DFT results

HSE run on NaLiTe(100) slab (P4/nmm), 13.4 Å film finished: mean distance to the nearest neighbour = 2.837 Å, distance between the film's outermost nuclei = 11.16 Å, shortest distance between two atoms = 2.621 Å
PET-MAD-S 1.6 (machine-learned potential) run on WTa4Nb2 (Cm) finished: shear modulus (Hill average) = 35.95 GPa, Young's modulus (Hill average) = 99.15 GPa, highest zone-centre vibration of the computed cell = 170.4 cm⁻¹, energy of mixing from WNb6 and WTa6 in the C2/m structure = -2.674 meV/atom, Poisson's ratio (Hill average) = 0.379, longitudinal speed of sound in a polycrystal = 3.557 km/s